formula  space group  functional  lowest optical phonon at the zone centre (negative if imaginary) [cm⁻¹]
triclinic Bi2Sb4O8Te  P-1, #2  HSE  21.04